DFT results

- loss of one H atom from adsorbed RuO(OH) to the Ru(0001) surface, leaving RuO2* and H*: harmonic transition-state theory on RPBE//rev-vdW-DF2 log10 of the forward rate constant in s⁻¹ (200 °C) 4.0, log10 of the forward rate constant in s⁻¹ (300 °C) 5.6, log10 of the forward rate constant in s⁻¹ (400 °C) 6.8, log10 of the backward rate constant in s⁻¹ (300 °C, per site at unit coverages) 6.7
- Mo(CH2CHCH2)4 + O → Mo(CH2CHCH2)3 + CH2CH(CH2)O reaction with all species adsorbed on Mo(110): harmonic transition-state theory on rev-vdW-DF2 (remark: this method missed its lab check on barriers; only an estimate, as no saddle converged) log10 of the forward rate constant in s⁻¹ (200 °C, per site at unit coverages) -10.3, log10 of the forward rate constant in s⁻¹ (300 °C, per site at unit coverages) -6.5, log10 of the forward rate constant in s⁻¹ (400 °C, per site at unit coverages) -3.8, log10 of the backward rate constant in s⁻¹ (300 °C, per site at unit coverages) -27.7